Computed values

When Br2 I2 La1 O4 Y3 in I4mm, tetragonal is calculated with r²SCAN+D3(BJ), the hole mass (harmonic mean over directions) is 0.837 m_e, the highest zone-centre vibration of the computed cell is 587.5 cm⁻¹ and the energy of mixing from Y2O2BrI and La2O2BrI in the P4mm structure is 5.797 meV/atom. When Hg2Al3GaSe4 in Cm is calculated with DFT-PBEsol, the hole mass (harmonic mean over directions) is 0.515 m_e, the highest zone-centre vibration of the computed cell is 447.6 cm⁻¹ and the energy of mixing from HgGa2Se2 and HgAl2Se2 in the C2/m structure is -5.369 meV/atom. When Br1 Cl5 Ga1 Ge1 Rb1 in P1, triclinic is calculated with DFT (LDA) (remark: doubtful), the hole mass (harmonic mean over directions) is 2.672 m_e. When C6 Si5 Ti1 in P3m1, trigonal is calculated with MS-B86bl, the hole mass (harmonic mean over directions) is 0.752 m_e. When InGaBi2S2 in Cm is calculated with r²SCAN+D3(BJ), the hole mass (harmonic mean over directions) is 0.224 m_e. When As1 Ca1 Cs1 in P4/nmm, tetragonal is calculated with BEEF-vdW (remark: doubtful), the hole mass (harmonic mean over directions) is 1.410 m_e. We ran DFT-PBEsol on CsBiIn2Br6 in R3 and found that its hole mass (harmonic mean over directions) is 0.761 m_e, its elastic constant C11 is 12.76 GPa, its elastic constant C12 is 12.09 GPa, its elastic constant C13 is 11.49 GPa, its elastic constant C33 is 17.39 GPa and its elastic constant C44 is 4.71 GPa. We ran DFT-r2SCAN on Ba5SrB2P2O6 in P-6m2 (remark: doubtful) and found that its hole mass (harmonic mean over directions) is 0.907 m_e. When Ba1 Bi1 Cu1 Te3 in P2$_1$/m, monoclinic is calculated with DFT-PBEsol (remark: doubtful), the hole mass (harmonic mean over directions) is 0.836 m_e. When Ge1 Mg3 Se4 in I$\bar{4}$2m, tetragonal is calculated with rMS-RPBEl, the hole mass (harmonic mean over directions) is 0.822 m_e. We ran DFT-r2SCAN on Br1 Cl5 In1 Li1 Na2 in P1, triclinic (remark: doubtful) and found that its hole mass (harmonic mean over directions) is 4.361 m_e. We ran r²SCAN+D3(BJ)-ATM on Al4 Ga4 Se7 Te1 in P3m1, trigonal and found that its hole mass (harmonic mean over directions) is 0.285 m_e. We ran DFT-r2SCAN on Ag1 Fr1 O2 in Cmcm, orthorhombic (remark: doubtful) and found that its hole mass (harmonic mean over directions) is 2.815 m_e. We ran vdW-DF-C09 on C1 O3 Sr1 in Imm2, orthorhombic (remark: doubtful) and found that its hole mass (harmonic mean over directions) is 3.785 m_e. When Hg3 Mg3 S4 Se2 in P3m1, trigonal is calculated with DFT-r2SCAN, the hole mass (harmonic mean over directions) is 0.246 m_e. We ran DFT-r2SCAN on Al3 As1 P2 in P3m1, trigonal and found that its hole mass (harmonic mean over directions) is 0.335 m_e. When Ge2 S1 Sn1 Te2 in P3m1, trigonal is calculated with rSCAN, the hole mass (harmonic mean over directions) is 0.236 m_e. When Lu1 O4 Ta1 in I4$_1$/a, tetragonal is calculated with DFT-PBEsol, the hole mass (harmonic mean over directions) is 1.885 m_e. We ran r²SCAN+D3(BJ)-ATM on Ag2 Cd1 S4 Ti1 in I$\bar{4}$, tetragonal and found that its hole mass (harmonic mean over directions) is 0.956 m_e. We ran DFT-PBEsol on Be2 Hg1 Se4 Zn1 in P3m1, trigonal and found that its hole mass (harmonic mean over directions) is 0.268 m_e, its shear modulus (Hill average) is 28.15 GPa, its Young's modulus (Hill average) is 73.73 GPa, its elastic constant C11 is 96.44 GPa and its elastic constant C12 is 41.98 GPa. We ran DFT-PBEsol on Cl2 O1 Rb4 in I4/mmm, tetragonal (remark: doubtful) and found that its hole mass (harmonic mean over directions) is 1.083 m_e. We ran DFT-r2SCAN on Al1 Cu1 S1 Se1 in Cc, monoclinic and found that its hole mass (harmonic mean over directions) is 0.604 m_e, its highest zone-centre vibration of the computed cell is 430.0 cm⁻¹ and its energy of mixing from CuAlSe2 and CuAlS2 in the I-42d structure is 5.233 meV/atom. We ran SG4 on Cl1 F1 I1 Lu1 in R3m, rhombohedral (remark: doubtful) and found that its hole mass (harmonic mean over directions) is 0.598 m_e. We ran DFT (LDA) on Al3 As2 Sb1 in P3m1, trigonal and found that its hole mass (harmonic mean over directions) is 0.232 m_e. We ran DFT-PBEsol on KYSSe in R3m and found that its hole mass (harmonic mean over directions) is 0.482 m_e, its shear modulus (Hill average) is 27.45 GPa, its Young's modulus (Hill average) is 67.94 GPa, its elastic constant C11 is 87.83 GPa and its elastic constant C12 is 23.69 GPa. We ran DFT-r2SCAN on Mg5STe4 in I-4m2 and found that its hole mass (harmonic mean over directions) is 0.535 m_e. When Al1 B2 N2 P1 in I$\bar{4}$m2, tetragonal is calculated with TASK, the hole mass (harmonic mean over directions) is 0.365 m_e. We ran SCAN+rVV10 on Be1 Mg1 N2 Sr1 in I4mm, tetragonal and found that its hole mass (harmonic mean over directions) is 0.712 m_e. We ran mTASK on Bi1 Na2 Te4 Y1 in P2/m, monoclinic and found that its hole mass (harmonic mean over directions) is 0.447 m_e. We ran rev-vdW-DF2 on Cd1 H6 Ru1 Sr1 in Cm, monoclinic (remark: doubtful) and found that its hole mass (harmonic mean over directions) is 6.364 m_e. When Li2TaNbO6 in P1 is calculated with r²SCAN+D3(BJ) (remark: doubtful), the hole mass (harmonic mean over directions) is 1.582 m_e. We ran DFT-r2SCAN on In3 Li1 Sb2 Te2 in P$\bar{4}$m2, tetragonal and found that its hole mass (harmonic mean over directions) is 0.166 m_e.